| compound | space group | method | remark | ΔE_mix vs. Pm WMo3S5Se3 and Pm WMo3Te5Se3 [meV/atom] |
|---|---|---|---|---|
| ordered W0.25Mo0.75Te0.75S0.5Se0.75 | Pm | LDA | doubtful: it includes the strain energy of another functional's geometry | 15.30 |
| WMo3Te4SSe3 | Pm | LDA | doubtful: it includes the strain energy of another functional's geometry | 6.721 |
| ordered W0.25Mo0.75Te0.25SSe0.75 | Pm | LDA | doubtful: it includes the strain energy of another functional's geometry | -0.377 |